At the r2SCAN level, orthorhombic Mg₂NiRuSb₂ (Ibam) shows a mean imaginary dielectric constant ε₂ due to interband transitions at wavelengths of 800 to 2500 nm of 20. According to r²SCAN+rVV10, monoclinic Sr₂ScZrAs₄ (P2/m) has a mean imaginary dielectric constant ε₂ due to interband transitions at wavelengths of 800 to 2500 nm of 13. At the r2SCAN level, monoclinic Sc₂Rh₂Zn (C2/c) shows a mean imaginary dielectric constant ε₂ due to interband transitions at wavelengths of 800 to 2500 nm of 33. According to r2SCAN, tetragonal YVRu₂ (P4/mmm) has a mean imaginary dielectric constant ε₂ due to interband transitions at wavelengths of 800 to 2500 nm of 38. According to r2SCAN, monoclinic Mg₅Sn₆ (C2/m) has a mean imaginary dielectric constant ε₂ due to interband transitions at wavelengths of 800 to 2500 nm of 22. According to r2SCAN, tetragonal Sc₂ZrZn₃ (P4/mmm) has a mean imaginary dielectric constant ε₂ due to interband transitions at wavelengths of 800 to 2500 nm of 21. According to r2SCAN, orthorhombic La₃Sn₄ (Cmcm) has a mean imaginary dielectric constant ε₂ due to interband transitions at wavelengths of 800 to 2500 nm of 28. At the r2SCAN level, Pd3CuZn2 (P4/mmm) shows a mean imaginary dielectric constant ε₂ due to interband transitions at wavelengths of 800 to 2500 nm of 22.